PBEsol on r2SCAN+rVV10 geometries gives a slab model of the tetragonal ZrO2 (101) surface (P42/nmc, free-standing, 6 cation layers) (indexed on a 3.6 × 3.6 × 5.2 Å cell, with 2 H2O taken up on each face, doped with 1 Sr for Zr and 1 O vacancy per 45 Å² cell, dopants in the second cation layer) (remark: not checked against measurements; includes a lasting rearrangement of the host) a doping reaction energy (reactant: rock-salt SrO, by-product: monoclinic ZrO2) of -0.426 eV per Sr.
LDA on r2SCAN+rVV10 geometries predicts that a free-standing (100) film of 7 cation layers cut from rock salt (Fm-3m) MgO (3×3 cell, bare, doped with 1 Sr for Mg per 79 Å² cell, dopants in the outermost cation layer) (remark: not checked against measurements) has a solution energy (taking up rock-salt SrO and giving off rock-salt MgO) of 0.008 eV per Sr and a ΔE_vac(doped) − ΔE_vac(undoped) with ΔE_vac taken as dopant-side face minus far face of -1.00 eV.